crystal, symmetry, method, σ_abs/V for a small spherical nanoparticle in water at λ = 400–700 nm [μm²/μm³], σ_abs/V for a small spherical nanoparticle in water at λ = 700–1350 nm [μm²/μm³]
LaNiAuGa2, P4/nmm, r2SCAN meta-GGA, 23, 5.5
NiRh4ZnAl2, P4/mmm, r2SCAN meta-GGA, 15, 4.3